pyrochlore Lu₂Mn₂O₇ was studied in r2SCAN+U, where its field gradient Vzz (Lu) equals -29.5 ×10²¹ V/m², its field gradient's asymmetry (Lu) equals 0.00, its quadrupole coupling size (Lu) equals 2485 MHz, its highest NQR line (Lu) equals 533 MHz, its field gradient Vzz (Mn) equals 2.83 ×10²¹ V/m² and its field gradient's asymmetry (Mn) equals 0.00. Within r2SCAN+rVV10, Ba5TeS4 in C2/m is found to have a field gradient Vzz (Te) of 2.85 ×10²¹ V/m² and a field gradient's asymmetry (Te) of 0.50. orthorhombic perovskite CaVO₃ was studied in r2SCAN+U, where its field gradient Vzz (Ca) equals -2.12 ×10²¹ V/m², its field gradient's asymmetry (Ca) equals 0.25, its quadrupole coupling size (Ca) equals 2.09 MHz, its highest NQR line (Ca) equals 0.444 MHz, its field gradient Vzz (V) equals -4.01 ×10²¹ V/m² and its field gradient's asymmetry (V) equals 0.99. Within r2SCAN, monoclinic GaNbO₄ (gallium orthoniobate) in C2/m is found to have a field gradient Vzz (Ga) of 1.98 ×10²¹ V/m², a field gradient's asymmetry (Ga) of 0.03, a quadrupole coupling size (Ga) of 8.17 MHz, a highest NQR line (Ga) of 4.09 MHz, a field gradient Vzz (Nb) of -3.01 ×10²¹ V/m² and a field gradient's asymmetry (Nb) of 0.42. monoclinic Zr₂TeS₃ in C2/m was studied in r2SCAN+rVV10, where its field gradient Vzz (Te) equals 7.21 ×10²¹ V/m² and its field gradient's asymmetry (Te) equals 0.58. triclinic Rb₂Ag₂ZrSeS₃ in P1 was studied in r2SCAN+rVV10, where its field gradient Vzz (Zr) equals 1.18 ×10²¹ V/m², its field gradient's asymmetry (Zr) equals 0.16, its quadrupole coupling size (Zr) equals 5.02 MHz, its highest NQR line (Zr) equals 1.50 MHz, its field gradient Vzz (Se) equals 11.6 ×10²¹ V/m² and its field gradient's asymmetry (Se) equals 0.66. Within r2SCAN+U+rVV10, TlCoSbCl6 in P312 is found to have a field gradient Vzz (Sb) of 1.48 ×10²¹ V/m², a field gradient's asymmetry (Sb) of 0.00, a quadrupole coupling size (Sb) of 19.4 MHz, a highest NQR line (Sb) of 5.81 MHz, a field gradient Vzz (Cl) of -9.68 ×10²¹ V/m² and a field gradient's asymmetry (Cl) of 0.59. triclinic Nb₃V(PO₄)₆ in P1 was studied in r2SCAN+U, where its field gradient Vzz (V) equals 8.08 ×10²¹ V/m², its field gradient's asymmetry (V) equals 0.05, its quadrupole coupling size (V) equals 10.2 MHz and its highest NQR line (V) equals 2.18 MHz. Ca6Cu2N in P21/c was studied in r2SCAN, where its field gradient Vzz (Cu) equals 2.46 ×10²¹ V/m², its field gradient's asymmetry (Cu) equals 0.11, its quadrupole coupling size (Cu) equals 13.1 MHz, its highest NQR line (Cu) equals 6.56 MHz, its field gradient Vzz (N) equals 0.50 ×10²¹ V/m² and its field gradient's asymmetry (N) equals 0.81. triclinic RbCu₂ZrCl₈ in P1̄ was studied in r2SCAN+U+rVV10, where its field gradient Vzz (Rb) equals -3.94 ×10²¹ V/m², its field gradient's asymmetry (Rb) equals 0.30, its quadrupole coupling size (Rb) equals 12.7 MHz, its highest NQR line (Rb) equals 6.46 MHz, its field gradient Vzz (Cu) equals -6.79 ×10²¹ V/m² and its field gradient's asymmetry (Cu) equals 0.38. Within r2SCAN+rVV10, triclinic C₁₃H₁₀ClNO in P1̄ is found to have a field gradient Vzz (O) of -15.2 ×10²¹ V/m², a field gradient's asymmetry (O) of 0.25, a quadrupole coupling size (O) of 9.41 MHz, a highest NQR line (O) of 2.79 MHz, a field gradient Vzz (N) of -7.34 ×10²¹ V/m² and a field gradient's asymmetry (N) of 0.26. monoclinic MgCoSi₂O₆ in C2/c was studied in r2SCAN+U, where its field gradient Vzz (Mg) equals -2.81 ×10²¹ V/m², its field gradient's asymmetry (Mg) equals 0.11, its quadrupole coupling size (Mg) equals 13.5 MHz, its highest NQR line (Mg) equals 4.04 MHz, its field gradient Vzz (Co) equals 11.0 ×10²¹ V/m² and its field gradient's asymmetry (Co) equals 0.18.